Computed values

- ScMg₈Au₆ [R3̄]: r2SCAN field gradient Vzz (Sc) 5.16 ×10²¹ V/m², field gradient's asymmetry (Sc) 0.00, quadrupole coupling size (Sc) 27.4 MHz, highest NQR line (Sc) 5.88 MHz
- Ti₂₀Se₁₉ [P1]: HSE06 sizes of the largest moments within atomic spheres (Ti) 1.08 μB
- LiV₂(PO₄)(P₂O₇) [C2]: r2SCAN+U magnetisation 0.24 T
- BaMnC [P4/nmm]: r2SCAN+rVV10 log moment slope with log volume 0.27, hydrostatic bulk modulus 53.2 GPa